Crystal; Functional; Remark; low-frequency dielectric constant
a-(Al₂O₃)₀.₃₆₁(SiO₂)₀.₃₆₁(B₂O₃)₀.₁₄₃(ZrO₂)₀.₁₃₅; r²SCAN; a learned potential made the glass; 7.014
amorphous Si61N39 at 2.563 g/cm³; r²SCAN; a learned potential made the glass; 11.825
a-(HfO₂)₀.₇₉(TiO₂)₀.₁₂(ZrO₂)₀.₀₉; r²SCAN; a learned potential made the glass; 23.508
amorphous In82Ga9Si9 oxide; r²SCAN; a learned potential made the glass; 15.388
a-(SiO₂)₀.₆₇₇(ZnO)₀.₁₄₈(CaO)₀.₁₁₆(P₂O₅)₀.₀₅₈; r²SCAN; a learned potential made the glass; 5.647
a-Si₁₄As₁₁Te₇₅; r²SCAN; a learned potential made the glass; 21.556
a-(ZnO)₀.₈₃₉(In₂O₃)₀.₀₇₅(SnO₂)₀.₀₈₆; r²SCAN; a learned potential made the glass; 13.854
a-Hf₀.₄Sc₀.₃₄Zr₀.₂₆O₁.₁₃₅N₀.₄₆₃; r²SCAN; a learned potential made the glass; 24.384
amorphous La31Ge27Ti27Ta15 oxide; r²SCAN; a learned potential made the glass; 18.898
amorphous Ge54Si26Ti20 oxide; r²SCAN; a learned potential made the glass; 6.704
amorphous Zr54Hf46 oxide; r²SCAN; a learned potential made the glass; 19.630
a-In₁₁Ge₁₉Se₇₀; r²SCAN; a learned potential made the glass; 11.117
a-Ge₄₁Si₂₅Se₂₉S₅; r²SCAN; a learned potential made the glass; 14.775
a-Si₀.₇₇B₀.₂₃O₁.₃₀₂N₀.₃₈₉; r²SCAN; a learned potential made the glass; 4.538
a-(SiO₂)₀.₅₆₄(MgO)₀.₄₁(Y₂O₃)₀.₀₂₆; r²SCAN; a learned potential made the glass; 6.912
a-(ZnO)₀.₅₈₃(MgO)₀.₂₀₈(SnO₂)₀.₁₆₇(Ga₂O₃)₀.₀₄₂; r²SCAN; a learned potential made the glass; 12.576